Cu<sub>2</sub>Ni<sub>2</sub>Co (space group P-3m1, #164), (10-10) surface plane, 8.6 Å film
functional: r²SCAN
mean density of states in a window of roughly ±0.2 eV centred on E<sub>F</sub>: 0.765 states/eV per atom
spin polarization ratio near the Fermi energy: -61.22 %
largest atomic spin magnetic moment: 2.055 Bohr magnetons

Sn<sub>4</sub>Cu<sub>2</sub>Au, thin film exposing the (0001) face, about 9 Å thick (on the ordered crystal's own axes), with In for the outermost Sn
functional: HSEsol
mean density of states in a window of roughly ±0.2 eV centred on E<sub>F</sub>: 0.470 states/eV per atom

CaPt2AlGe (space group P4/nmm), (100) surface, 4.1 Å film
functional: HSE
remark: doubtful
mean density of states in a window of roughly ±0.2 eV centred on E<sub>F</sub>: 0.336 states/eV per atom

ZrGe (space group Cmcm, #63), (010) surface plane, 5.0 Å film
functional: r²SCAN+SOC
mean density of states in a window of roughly ±0.2 eV centred on E<sub>F</sub>: 0.459 states/eV per atom

Ni<sub>3</sub>Pt<sub>2</sub>Fe<sub>3</sub>Mn<sub>2</sub> (space group P4mm, #99), (110) surface plane, 5.5 Å film
functional: r²SCAN+rVV10
remark: not the ground state; doubtful
mean density of states in a window of roughly ±0.2 eV centred on E<sub>F</sub>: 0.585 states/eV per atom
spin polarization ratio near the Fermi energy: -32.68 %

Mn2CoZn (space group F-43m), (110) surface, 6.0 Å film
functional: r²SCAN
mean density of states in a window of roughly ±0.2 eV centred on E<sub>F</sub>: 0.705 states/eV per atom
spin polarization ratio near the Fermi energy: -44.52 %
largest atomic spin magnetic moment: 3.930 Bohr magnetons

gamma′-AlNi<sub>3</sub> (space group Pm-3m, #221), (311) surface plane, 6.4 Å film
functional: r²SCAN
mean density of states in a window of roughly ±0.2 eV centred on E<sub>F</sub>: 0.737 states/eV per atom
spin polarization ratio near the Fermi energy: -48.94 %
largest atomic spin magnetic moment: 0.570 Bohr magnetons

Bi<sub>3</sub>Y<sub>6</sub>TeSe<sub>2</sub> (space group C2/m, #12), (010) surface plane, 19.2 Å film
functional: HSE
mean density of states in a window of roughly ±0.2 eV centred on E<sub>F</sub>: 0.399 states/eV per atom

HfTiN2 (space group Pmmn), (010) surface, 4.4 Å film
functional: r²SCAN
mean density of states in a window of roughly ±0.2 eV centred on E<sub>F</sub>: 0.427 states/eV per atom

FeSc<sub>5</sub> (space group C2/m, #12), (110) surface plane, 12.2 Å film
functional: MS-PBEl
mean density of states in a window of roughly ±0.2 eV centred on E<sub>F</sub>: 1.318 states/eV per atom

AlCuIrTi (space group F-43m, #216), (110) surface plane, 8.5 Å film
functional: HSE
mean density of states in a window of roughly ±0.2 eV centred on E<sub>F</sub>: 0.499 states/eV per atom

Y<sub>2</sub>BaS<sub>3</sub> (space group P-3m1, #164), (10-10) surface plane, 3.4 Å film
functional: r²SCAN
mean density of states in a window of roughly ±0.2 eV centred on E<sub>F</sub>: 0.826 states/eV per atom

CoMoNb<sub>2</sub> (space group Fm-3m, #225), (110) surface plane, 4.4 Å film
functional: GGA-PBEsol
mean density of states in a window of roughly ±0.2 eV centred on E<sub>F</sub>: 1.615 states/eV per atom
spin polarization ratio near the Fermi energy: 5.43 %
largest atomic spin magnetic moment: 0.144 Bohr magnetons

NiRhMo<sub>2</sub> (space group I4/mmm, #139), (100) surface plane, 3.7 Å film
functional: rMS-RPBEl
mean density of states in a window of roughly ±0.2 eV centred on E<sub>F</sub>: 1.113 states/eV per atom

Pt3NiAl5 (space group P3m1), (11-20) surface, 4.1 Å film
functional: GGA-PBEsol
remark: doubtful
mean density of states in a window of roughly ±0.2 eV centred on E<sub>F</sub>: 0.561 states/eV per atom

Nb5TiC6 (space group C2/m), (010) surface, 9.4 Å film
functional: BEEF-vdW
mean density of states in a window of roughly ±0.2 eV centred on E<sub>F</sub>: 0.414 states/eV per atom